Crystal  Space group  System  Method  Remark  Result  lab value
ordered Cd$_{0.5}$Hg$_{0.5}$Se  P-4m2, No. 115  -  DFT (PBEsol)  doubtful: two programs disagree under PBEsol  orientation-averaged phonon thermal conductivity at 300 K 1.727 W/(m K); lattice thermal conductivity perpendicular to the c axis at 300 K 1.824 W/(m K); κ$_{ph}$ ∥ c at 300 K 1.533 W/(m K); κ$_l$,avg (300 K, no isotope scattering) 1.739 W/(m K)  -
L21 AlFe$_2$Ta  -  4 GPa  PET-MAD-S 1.6+D3(BJ) (machine-learned potential)  -  orientation-averaged phonon thermal conductivity at 300 K 44.04 W/(m K); κ$_l$,avg (300 K, no isotope scattering) 44.81 W/(m K)  -
LiO  P-6m2, No. 187  12 GPa  DFT (PBEsol)  doubtful  orientation-averaged phonon thermal conductivity at 300 K 14.76 W/(m K); κ$_{ph}$ ∥ c at 300 K 15.74 W/(m K); κ$_l$,avg (300 K, no isotope scattering) 14.90 W/(m K)  -
zinc-blende BeO  -  -  DFT (r2SCAN)  -  orientation-averaged phonon thermal conductivity at 300 K 415.9 W/(m K); κ$_l$,avg (300 K, no isotope scattering) 427.5 W/(m K)  BeO (P63mc): thermal conductivity = 260 W/(m K) (ceramic, 293 K)
O$_7$SZn$_8$  P3m1, No. 156  -  DFT (PBEsol)  -  orientation-averaged phonon thermal conductivity at 300 K 18.61 W/(m K); lattice thermal conductivity perpendicular to the c axis at 300 K 18.39 W/(m K); κ$_{ph}$ ∥ c at 300 K 19.03 W/(m K); κ$_l$,avg (300 K, no isotope scattering) 19.59 W/(m K)  -
Bi$_2$SiZn  I-42d, No. 122  -  PET-OMAD-S (machine-learned potential)  metallic, and in good metals electrons carry most of the heat; the lattice part leaves out scattering by electrons, so may be too high  orientation-averaged phonon thermal conductivity at 300 K 6.317 W/(m K); lattice thermal conductivity perpendicular to the c axis at 300 K 6.403 W/(m K); κ$_{ph}$ ∥ c at 300 K 6.146 W/(m K); κ$_l$,avg (300 K, no isotope scattering) 6.367 W/(m K)  -
AlO$_8$ScTa$_2$  P2/m, No. 10  -  DFT (PBEsol)  doubtful: two programs disagree under PBEsol  orientation-averaged phonon thermal conductivity at 300 K 10.12 W/(m K); κ$_l$,avg (300 K, no isotope scattering) 10.12 W/(m K)  -
double perovskite Ba2ScNbO6  Fm-3m  at 16 GPa  PET-OMat-S (machine-learned potential)  -  orientation-averaged phonon thermal conductivity at 300 K 9.152 W/(m K); κ$_l$,avg (300 K, no isotope scattering) 9.183 W/(m K)  -